First-principles data

one F atom replacing one O atom in a-InGaZnO$_{4}$ cooled at a rate of 3 K ps⁻¹, O site originally coordinated by Ga (1.85 Å) and three Zn (2.03, 2.07 and 2.09 Å) | r2SCAN (remark: a learned potential made the glass; not checked against measurements; one site in one model) | reaction energy of filling the O vacancy (negative if favourable) (from ½F2, charge 0 when empty and +1 when filled, Fermi level at the conduction band minimum): -5.06 eV | reaction energy of filling the O vacancy (negative if favourable) (from ½F2, charge +2 when empty and +1 when filled, Fermi level at the conduction band minimum): -4.38 eV